DFT results

According to PBE0-D3(BJ)//ωB97X-D3(BJ), the electron-attachment-induced fragmentation of vapor-phase CH2Cl2 into CH2Cl⁻ and neutral Cl (remark: not checked against measurements) has a thermochemical threshold at 0 K of 2.82 eV.